r2SCAN gives the Σ25 (710)[001] symmetric tilt grain boundary in bcc Mo a nearest-neighbour Mo–Mo spacing (minimum) of 2.56 Å.